ωB97M-V/C-PCM//B3LYP-D4 gives the aqueous cleavage of the In-P bond of In(OH)2(H2O)-PH2 (a cluster model of InP) by water (3 further explicit waters, in pure water, hydrolysis) (remark: this method missed its lab check; includes the metal's uptake of water; the metal may hold too few waters) a relative Gibbs energy of the pre-reactive complex (25 °C, separated reactants as zero) of -9.6 kJ/mol, a G$_{rel}$ of the first TS (H transfer) at 25 °C, referenced to the free reactants of 81.1 kJ/mol, a ΔG of INT relative to isolated reactants at 25 °C (bond uncleaved, no new non-water ligand on the metal) of 20.6 kJ/mol and a ΔG$_{PC}$ relative to isolated reactants (T = 25 °C) of 27.6 kJ/mol.

PBE0-D3(BJ)/SMD//B3LYP-D4 predicts that Si–O bond cleavage in SiF$_{3}$-OSi(OH)$_{3}$ (a cluster model of SiO$_{2}$) by aqueous F⁻ in the presence of NH$_{4}$⁺ (3 further explicit waters, etchant at 1 mol/L, its parts already together, associative path) (remark: this method missed its lab check) has a relative Gibbs energy of the pre-reactive complex (25 °C, separated reactants as zero) of 5.1 kJ/mol, a ΔG of TS1 for Si-F bond formation at 25 °C with respect to the separate reactants of 13.5 kJ/mol, a Gibbs free energy of the first intermediate (adduct) relative to the separated reactants at 25 °C of -35.5 kJ/mol, a free energy of the second transition state (formation of the Si–O bond) relative to the isolated reactants at 25 °C of -7.9 kJ/mol, a relative free energy at 25 °C of the adduct formed as the second intermediate, with the sum of the isolated reactants set to zero of -22.3 kJ/mol and a ΔG(INT3, adduct) vs. separated reactants at 25 °C of 7.0 kJ/mol.

ωB97M-V/SMD//B3LYP-D4 gives the SiH$_{2}$(OH)-GeH$_{3}$ + H$_{2}$O$_{2}$ reaction in water (Si–Ge bond oxidation, cluster model of SiGe) (3 further explicit waters, etchant at 1 mol/L, multistep oxidation) (remark: this method missed its lab check) a relative Gibbs energy of the pre-reactive complex (25 °C, separated reactants as zero) of 24.8 kJ/mol, a Gibbs free energy of the first intermediate (adduct) relative to the separated reactants at 25 °C of 86.0 kJ/mol, a relative free energy at 25 °C of the adduct formed as the second intermediate, with the sum of the isolated reactants set to zero of 37.3 kJ/mol, a Gibbs energy of the third transition state relative to the separated reactants (Ge-O forms, Si-Ge breaks, O-O breaks and H transfer, 25 °C) of 89.5 kJ/mol and a ΔG$_{PC}$ relative to isolated reactants (T = 25 °C) of -445.6 kJ/mol.

r2SCAN-D4/SMD//B3LYP-D4 predicts that the aqueous cleavage of the Zn-O bond of Zn(OH)(H2O)2-OZn(OH)(H2O)2 (a cluster model of an oxide of In, Ga, Zn or Sn, such as IGZO or ITO) by Cl⁻ (3 further explicit waters, etchant at 1 mol/L, a path on which the metal first binds the new group) (remark: this method missed its lab check; includes the metal's uptake of water; the metal may hold too few waters; forms with a further bridge, which can be much lower, were left out) has a relative Gibbs energy of the pre-reactive complex (25 °C, separated reactants as zero) of -13.8 kJ/mol, a ΔG of TS1 for Zn-Cl bond formation at 25 °C with respect to the separate reactants of 0.0 kJ/mol, an intermediate free energy referenced to the free reactants (bond not yet broken, entering group other than water bonded to the metal, 25 °C) of -38.0 kJ/mol, a Gibbs free energy of TS2 (Zn–O bond cleavage with H transfer) relative to the separated reactants at 25 °C of -3.8 kJ/mol and a ΔG$_{PC}$ relative to isolated reactants (T = 25 °C) of -31.7 kJ/mol.

ωB97M-V/C-PCM//B3LYP-D4 predicts that the aqueous cleavage of the Si-N bond of Si(NH2)2F-NH2 (a cluster model of silicon nitride) by F⁻ (3 further explicit waters, etchant at 1 mol/L, associative path) (remark: this method missed its lab check) has a relative Gibbs energy of the pre-reactive complex (25 °C, separated reactants as zero) of 44.4 kJ/mol, a ΔG of TS1 for Si-O bond formation at 25 °C with respect to the separate reactants of 66.2 kJ/mol, a Gibbs free energy of the first intermediate (adduct) relative to the separated reactants at 25 °C of 54.5 kJ/mol, a ΔG(separated reactants → TS2) at 25 °C with 2 H transfers in TS2 of 67.4 kJ/mol, a relative free energy at 25 °C of the adduct formed as the second intermediate, with the sum of the isolated reactants set to zero of -4.4 kJ/mol and a ΔG(INT3, adduct) vs. separated reactants at 25 °C of 1.1 kJ/mol.

ωB97M-V/SMD//B3LYP-D4 predicts that the aqueous reaction of HF with Si(NH$_{2}$)(OH)$_{2}$–NHSiH$_{3}$ (a molecular model of silicon nitride) to cleave the Si–N linkage (3 further explicit waters, etchant at 1 mol/L, associative path) (remark: this method missed its lab check) has a relative Gibbs energy of the pre-reactive complex (25 °C, separated reactants as zero) of -0.3 kJ/mol, a ΔG of TS1 for Si-F bond formation at 25 °C with respect to the separate reactants of 15.7 kJ/mol, a Gibbs free energy of the first intermediate (adduct) relative to the separated reactants at 25 °C of -46.8 kJ/mol, a relative free energy at 25 °C of the adduct formed as the second intermediate, with the sum of the isolated reactants set to zero of 14.7 kJ/mol, a ΔG(INT3, adduct) vs. separated reactants at 25 °C of -9.6 kJ/mol and a Gibbs free energy of the fourth transition state (Si-N bond cleavage) relative to the separated reactants at 25 °C of -2.0 kJ/mol.

r2SCAN-D4/SMD//B3LYP-D4 gives the In(OH)$_{2}$(H$_{2}$O)-AsH$_{2}$ + Cl$_{2}$ reaction in water (In–As bond oxidation, cluster model of InAs) (3 further explicit waters, etchant at 1 mol/L, multistep oxidation) (remark: this method missed its lab check; includes the metal's uptake of water; the metal may hold too few waters) a relative Gibbs energy of the pre-reactive complex (25 °C, separated reactants as zero) of 0.2 kJ/mol, a Gibbs energy of the first transition state relative to the separated reactants (In-Cl forms, As-Cl forms and Cl-Cl breaks, 25 °C) of -0.3 kJ/mol, a Gibbs energy of the intermediate relative to the separated reactants (with the bond whole and a new group other than water on the metal after the oxidant has split, 25 °C) of -246.3 kJ/mol, a Gibbs free energy of TS2 (In–As bond cleavage with 3 H transfers) relative to the separated reactants at 25 °C of -239.3 kJ/mol and a ΔG$_{PC}$ relative to isolated reactants (T = 25 °C) of -307.3 kJ/mol.

r2SCAN-D4/SMD//B3LYP-D4 predicts that the aqueous cleavage of the Si-C bond of Si(CH2SiH3)F2-CH2SiH3 (a cluster model of SiC or SiCO) by OH⁻ (3 further explicit waters, etchant at 1 mol/L, associative path) (remark: this method missed its lab check) has a relative Gibbs energy of the pre-reactive complex (25 °C, separated reactants as zero) of 28.1 kJ/mol, a ΔG‡(TS1) vs. separated reactants (Si–O formation + H transfer, 25 °C) of 41.2 kJ/mol, a ΔG$_{IM}$ relative to the sum of the isolated reactants (adduct intermediate, T = 25 °C) of -20.0 kJ/mol, a free energy of the second transition state (Si–C bond breaking and hydrogen transfer) relative to the isolated reactants at 25 °C of 93.6 kJ/mol and a ΔG$_{PC}$ relative to isolated reactants (T = 25 °C) of -106.2 kJ/mol.